Compound, Space group, System, Functional, Frequency at 50% cumulative lattice thermal conductivity for 100 nm grains [cm-1], Frequency at 90% cumulative lattice thermal conductivity for 100 nm grains [cm-1]
Cr4SnS8, #216, at a temperature of 600 K, r2SCAN meta-GGA, 67, 141
ZrRuI6, #157, at a temperature of 600 K, r²SCAN+rVV10, 35, 77
Nb3SeI3Br4, #156, at a temperature of 300 K, r²SCAN+rVV10, 39, 81
La3AlCrSe7, #1, at a temperature of 300 K, r²SCAN+rVV10, 31, 105
Ba2Sc2O5, #123, at a temperature of 300 K, r2SCAN meta-GGA, 154, 395
cotunnite-type ThS2, -, at a temperature of 300 K, r2SCAN meta-GGA, 56, 211
CuMoO4, #2, at a temperature of 300 K, r2SCAN meta-GGA, 76, 260
RbLiSe, P4/nmm, at 300 K, r²SCAN+rVV10, 56, 109
ScSnNbO6, #102, at a temperature of 600 K, r2SCAN meta-GGA, 99, 253
Ti2VO4, Fdd2, at 300 K, r²SCAN+U, 113, 268
ZrSnO4, #65, at a temperature of 600 K, r2SCAN meta-GGA, 119, 288
SrSnSiO5, #15, at a temperature of 300 K, r2SCAN meta-GGA, 102, 317
Sc4BCl6, #55, at a temperature of 300 K, r2SCAN meta-GGA, 82, 184
Ba2Zn2AsPO, #8, at a temperature of 300 K, r2SCAN meta-GGA, 51, 111
Rb4LaCe3S8, #166, at a temperature of 300 K, r²SCAN+rVV10, 57, 111
ZrTaVO6, #102, at a temperature of 600 K, r²SCAN+U, 81, 260